DFT results

Task: estimate the r2SCAN+rVV10 result for trigonal ZnAlS2Br [P3m1].
Answer: depth of the highest occupied state below the vacuum level in an isolated layer 4.86 eV, vacuum level difference across the freestanding monolayer 3.68 eV, theoretical ΔEg (free-standing 1L − bulk) -1.19 eV, isolated-layer net areal moment density m/A 0 μB per nm² and exfoliation energy 38.7 meV Å⁻²

Task: estimate the vdW-DF3-opt2 result for rhombohedral LaHBr [R-3m].
Answer: depth of the highest occupied state below the vacuum level in an isolated layer 3.89 eV, vacuum level difference across the freestanding monolayer 0.00 eV, theoretical ΔEg (free-standing 1L − bulk) 0.00 eV, isolated-layer net areal moment density m/A 0 μB per nm² and exfoliation energy 14.2 meV Å⁻²

Q: What does r2SCAN meta-GGA give for trigonal Li2Ba2LaN3 [P3m1]?
A: The depth of the highest occupied state below the vacuum level in an isolated layer is 1.95 eV, the vacuum level difference across the freestanding monolayer is 0.16 eV, the theoretical ΔEg (free-standing 1L − bulk) is 0.00 eV, the isolated-layer net areal moment density m/A is 0 μB per nm² and the exfoliation energy is 13.1 meV Å⁻².

Task: estimate the r2SCAN+rVV10 result for trigonal Ta2S3 [P-31m].
Answer: depth of the highest occupied state below the vacuum level in an isolated layer 5.94 eV, vacuum level difference across the freestanding monolayer 0.00 eV, theoretical ΔEg (free-standing 1L − bulk) 0.00 eV, isolated-layer net areal moment density m/A 0 μB per nm² and exfoliation energy 26.2 meV Å⁻²

Task: estimate the r2SCAN+rVV10 result for La2PoI2 [R-3m].
Answer: depth of the highest occupied state below the vacuum level in an isolated layer 3.65 eV, vacuum level difference across the freestanding monolayer 0.00 eV, theoretical ΔEg (free-standing 1L − bulk) 0.00 eV, isolated-layer net areal moment density m/A 0 μB per nm² and exfoliation energy 12.7 meV Å⁻²